Calculated properties

Formula, Space group, System, Method, Remark, Result
tetragonal Cr7Ga, "I4/mmm, No. 139", -, DFT (r2SCAN), doubtful, polycrystalline shear wave velocity 4.168 km/s; θD from elastic constants 574.8 K
Ca2PI, P3m1, -, DFT (LDA), without LO-TO splitting, highest-frequency Γ mode without LO–TO splitting 267 cm-1
orthorhombic Cs2SnF2Br2Cl2, "Fmmm, No. 69", same cell size and shape as Cs2GeF2Br2Cl2, hybrid DFT (HSE06), -, computed energy gap 4.18 eV
BTe3O3F15, P63/m, +1.5% biaxial strain in the (0001) plane, GW (G0W0 from r²SCAN), -, computed Eg^dir 9.111 eV
BaCrF6, Fm-3m, -, MACE-MPA-0 (machine-learned potential), without LO-TO splitting, highest-frequency Γ mode without LO–TO splitting 533 cm-1
NaAu3ZrTe4, P-42m, -, mTASK, doubtful, effective mass of electrons 2.74 m_0
rhombohedral In2Al2As3Sb, "R3m, No. 160", -, DFT (r2SCAN), -, D_calc 4.824 g/cm3; avg. NN distance rNN 2.557 angstrom; a 4.237 angstrom; unit-cell edge length c 41.87 angstrom; mean distance d_avg of the 4 nearest atoms from the As site 2.574 angstrom
NiAgPd2In2, P3m1, -, rMS-RPBEl, -, average DOS within approximately ±0.2 eV of the Fermi level 0.450 states/eV per atom
rhombohedral Ge7SiC8, "R3m, No. 160", pressure: 0.5 GPa, rev-vdW-DF2, -, atomic volume 12.4 Å3/atom
tetragonal Y3Pd2Mg, "P4/mmm, No. 123", same cell size and shape as Y3Pd2Al, DFT-PBEsol, -, computed energy gap 0.00 eV
GaAl6NAs6, Cm, on the lattice of GaAl6NP6, hybrid DFT (HSE06), -, computed Eg^dir 1.162 eV
Ti2Co, I4/mmm, -1.2% uniaxial strain along [110], HSE03, -, magnetic moment 0.19 Bohr magnetons per atom
trigonal Pt3Pd2Cu, "P-3m1, No. 164", -, PET-OMat-S (machine-learned potential), -, GH 57.12 GPa; Young's modulus (Voigt–Reuss–Hill average) 156.7 GPa; c11 324.6 GPa; c12 157.9 GPa; c13 144.3 GPa; c33 292.4 GPa
tetragonal Co4RhAl5, "P4/mmm, No. 123", -, optB88-vdW, doubtful: it includes the strain energy of another functional's geometry, formation energy -0.68 eV atom⁻¹
orthorhombic Fe5SbAs3, "Imm2, No. 44", -, PBEsol+DMFT, -, maximum PM-phase persistent d-shell moment 1.415 μB; largest instantaneous d-shell moment m_inst 2.133 μB; quasiparticle mass enhancement 2.462
orthorhombic Ta5Ga6, "Cmmm, No. 65", pressure: 5 GPa, DFT-PBEsol, -, average DOS within approximately ±0.4 eV of the Fermi level 0.430 states/eV per atom